DFT results

NbO(O₂)(OH)₃(H₂O)²⁻ (aq), pentagonal bipyramidal, singlet, ligand bound by 2 O; ligand, in any protonation state: peroxide by B3LYP-D4/C-PCM with 12 explicit outer waters => average distance from niobium to the oxygen donor atoms of the ligand 2.029 Å, average Nb–O(oxo) bond length 1.772 Å, average niobium–hydroxide bond distance 2.100 Å, Nb–water bond distance (avg.) 2.446 Å, number of hydrogen bonds accepted from the solute by outer-shell water molecules 4, number of H-bonds accepted from outer-shell waters 8